Simulation summary

crystal	system	theory	remark	E_ads of the reactant prior to reaction (more negative = stronger binding) [eV]	energy of the product relative to the separated reactants [eV]
Si(100)-(2×1), with one H on each dimer atom	etch step (*Ge)(*Si)(*SiH)SiF + HF(g) → (*Ge)(*SiH)SiF2 + *SiH (HF breaking the Si-Si back bond; Ge in place of one of the site's Si neighbours), 1.18 nm² cell	ωB97M-V//r2SCAN+rVV10 with a CCSD(T) cluster correction	not checked against measurements	-0.34	-0.81